First-principles data

N-doped Pca2₁ Hf<sub>0.5</sub>Zr<sub>0.5</sub>O<sub>2</sub> with N substituting on 3.12% of the anion sublattice and compensating O vacancies on 1.56% of O sites ((111) film at +2% biaxial strain, one quasi-random Hf16Zr16O61N2 cell, single domain, axis 1 the long one and 3 along the polarization as counted from fluorite) was studied in r2SCAN+rVV10, where its clamped-ion piezoelectric stress constant e33 equals 0.59 C/m2, its internal-strain contribution to the piezoelectric constant e33 equals -1.77 C/m2 and its clamped-ion elastic constant C33 equals 422 GPa.
Within r2SCAN+rVV10, Hf<sub>0.5</sub>Zr<sub>0.5</sub>O<sub>2</sub> (polar orthorhombic, No. 29) doped with Mg and Nb on 6.25% and 12.5% of the cation sites respectively (stress-free, one quasi-random Hf13Zr13Nb4Mg2O64 cell, single domain, axis 1 the long one and 3 along the polarization as counted from fluorite) is found to have a clamped-ion piezoelectric stress constant e33 of 0.62 C/m2, an internal-strain contribution to the piezoelectric constant e33 of -2.19 C/m2 and a clamped-ion elastic constant C33 of 438 GPa.
Within r2SCAN+rVV10, polar orthorhombic (Pca21) Hf<sub>0.25</sub>Zr<sub>0.75</sub>O<sub>2</sub> with Gd on 6.25% of the cation sites and compensating vacancies on 1.56% of the O sites (stress-free, one quasi-random Zr23Hf7Gd2O63 cell, single domain, axis 1 the long one and 3 along the polarization as counted from fluorite) is found to have a clamped-ion piezoelectric stress constant e33 of 0.60 C/m2, an internal-strain contribution to the piezoelectric constant e33 of -2.18 C/m2 and a clamped-ion elastic constant C33 of 419 GPa.
HfO<sub>2</sub> (polar orthorhombic, No. 29) doped with Y and P on 3.12% and 3.12% of the cation sites respectively (stress-free, one quasi-random Hf30YPO64 cell, single domain, axis 1 the long one and 3 along the polarization as counted from fluorite) was studied in r2SCAN+rVV10, where its clamped-ion piezoelectric stress constant e33 equals 0.56 C/m2, its internal-strain contribution to the piezoelectric constant e33 equals -1.79 C/m2 and its clamped-ion elastic constant C33 equals 446 GPa.
HfO<sub>2</sub> (polar orthorhombic, No. 29) doped with Si and Ti on 6.25% and 6.25% of the cation sites respectively (stress-free, one quasi-random Hf28Si2Ti2O64 cell, single domain, axis 1 the long one and 3 along the polarization as counted from fluorite) was studied in r2SCAN+rVV10 (remark: the polar phase is strongly distorted), where its clamped-ion piezoelectric stress constant e33 equals 0.42 C/m2, its internal-strain contribution to the piezoelectric constant e33 equals -2.82 C/m2 and its clamped-ion elastic constant C33 equals 470 GPa.
Within r2SCAN+rVV10, wurtzite ZnO with 25% Cd on the cation sublattice ((0001) film at 0% biaxial strain, one quasi-random Zn36Cd12O48 cell, single domain) is found to have a clamped-ion piezoelectric stress constant e33 of -0.66 C/m2, an internal-strain contribution to the piezoelectric constant e33 of 2.12 C/m2 and a clamped-ion elastic constant C33 of 281 GPa.
Within r2SCAN+rVV10, Pca21-phase HfO<sub>2</sub> with magnesium on 3.12% of its cation sites, 1.56% of its O sites vacant to compensate and a further 1.56% vacant without compensation (stress-free, one quasi-random Hf31MgO62 cell, single domain, axis 1 the long one and 3 along the polarization as counted from fluorite) is found to have a clamped-ion piezoelectric stress constant e33 of 0.58 C/m2, an internal-strain contribution to the piezoelectric constant e33 of -1.92 C/m2 and a clamped-ion elastic constant C33 of 441 GPa.
polar orthorhombic (Pca21) HfO2 with La on 6.25% of the cation sites and compensating vacancies on 1.56% of the O sites, with the dopants filling adjacent cation planes in turn, normal to the polar phase's c axis (stress-free, Hf30La2O63 cell, single domain, axis 1 the long one and 3 along the polarization as counted from fluorite) was studied in r2SCAN+rVV10, where its clamped-ion piezoelectric stress constant e33 equals 0.58 C/m2, its internal-strain contribution to the piezoelectric constant e33 equals -2.11 C/m2 and its clamped-ion elastic constant C33 equals 428 GPa.
Within r2SCAN+rVV10, wurtzite AlN with Ca on 25% of the cation sites and Sn on 25% of the cation sites (stress-free, one quasi-random Al24Ca12Sn12N48 cell, single domain) is found to have a clamped-ion piezoelectric stress constant e33 of -0.46 C/m2, an internal-strain contribution to the piezoelectric constant e33 of 2.09 C/m2 and a clamped-ion elastic constant C33 of 339 GPa.
polar orthorhombic (Pca21) Hf0.5Zr0.5O2 with Sc on 12.5% of the cation sites and W on 6.25% of the cation sites (stress-free, one quasi-random Hf13Zr13Sc4W2O64 cell, single domain, axis 1 the long one and 3 along the polarization as counted from fluorite) was studied in r2SCAN+rVV10, where its clamped-ion piezoelectric stress constant e33 equals 0.63 C/m2, its internal-strain contribution to the piezoelectric constant e33 equals -2.37 C/m2 and its clamped-ion elastic constant C33 equals 441 GPa.